First-principles data

Crystal, Space group, Case, Functional, Result
tetragonal scandium indium aluminum nitride (Sc₂InAlN₄), "I4̄m2, No. 119", "Cd_Sc defect (site 1 of 2), 1-in-8 replacement", HSE06, calculated gap between the highest occupied and lowest unoccupied levels 0.000 eV; maximum spin magnetic moment on a single atom 0.092 Bohr magnetons
orthorhombic tungsten molybdenum silicide (W₂MoSi₆), "C222, No. 21", "Re_Mo defect, 1-in-4 replacement", PBEsol, calculated gap between the highest occupied and lowest unoccupied levels 0.000 eV